First-principles data

* ThCr2Si2-type Ru₂BaAs₂, (101) surface plane, film thickness 11.8 Å: DFT (PBEsol) density of states N(E) averaged over approximately EF ± 0.2 eV 0.668 states/eV per atom